According to PW91, Au2CuInSb (P3m1, No. 156) has a DOS within ~0.2 eV of EF of 0.353 states/eV per atom.

At the AM05 level, N5Ti3V2 (R-3m, No. 166) (at p = 15 GPa) (remark: doubtful) shows a DOS within ~0.2 eV of EF of 0.479 states/eV per atom.

According to r2SCAN+SOC, VW3 (Cmmm, No. 65) (+0.8% biaxial strain parallel to (010)) has a DOS within ~0.2 eV of EF of 0.461 states/eV per atom, a Fermi-surface average of vF of 5.534 10⁵ m/s, a strain energy of 2.586 meV per atom and an avg. in-plane stress (+ = tension) of 3.402 GPa.

According to r2SCAN+rVV10, CdGa2Sb2 (Cmmm) (on the lattice of CdGa2Bi2) has a DOS within ~0.2 eV of EF of 0.466 states/eV per atom.